First-principles data

Formula, System, Method, Remark, "Segregation energy from the film center, negative if favorable [eV per Sc]"
vacuum-separated ZrO2 (100) slab containing 6 cation planes and constructed from the non-centrosymmetric orthorhombic structure (space group Pca2_1), "c as the polar axis, adsorbate-free 1×2 supercell of area 51 Å² containing 2 Sc_Zr and 1 V_O, dopants in the second cation layer from the surface", r2SCAN on r2SCAN+rVV10 geometries, the same calculation in r2SCAN+rVV10 missed its lab check; includes a move of the O vacancy to the surface; includes a rearrangement of a face with the dopants in the middle, -0.131